First-principles data

compound, system, method, remark, q_Bader(attacked Ge) [e], AIM charge on the departing selenium atom [e], AIM charge on the fluorine atom from the reactant molecule [e], Bader charge on the transferred H atom [e]
a-GeSe, "reaction Ge-Se + HF → Ge-F + H-Se of one molecule with one Ge-Se bond, with the unreacted molecule near a typical 2.4 Å bond between the Ge to be attacked (4 Se neighbors) and the leaving Se (2 Ge neighbors, bond angle 98°)", r²SCAN+rVV10, a learned potential made the glass, 0.94, -0.57, -0.80, 0.70